{"formula": "MgZn₆Se₇", "sg": "R3m, no. 160", "case": "neutral vacancy on the Se sublattice (V_Se) (site 6 of 7), 42-atom supercell, referenced to the pure elements", "xc": "PBEsol+D3(BJ)", "remark": "doubtful: it includes the strain energy of another functional's geometry", "defect formation energy [eV]": 3.82}
{"formula": "Y4SnC2Bi", "sg": "P-6m2", "case": "neutral Y vacancy (site 2 of 2), 32-atom cell, from the pure elements", "xc": "r2SCAN", "remark": "doubtful", "defect formation energy [eV]": 5.17}
{"formula": "Pb₆SnSe₄Te₃", "sg": "Cm, no. 8", "case": "neutral Se-on-Pb antisite (Se_Pb) (site 4 of 6), 42-atom supercell, referenced to the pure elements", "xc": "r2SCAN", "defect formation energy [eV]": 2.40}
{"formula": "ScZrS", "sg": "P4/nmm, no. 129", "case": "neutral Sc-on-Zr antisite (Sc_Zr), 24-atom supercell, referenced to the pure elements", "xc": "HSE06", "remark": "doubtful: it includes the strain energy of another functional's geometry", "defect formation energy [eV]": -0.42}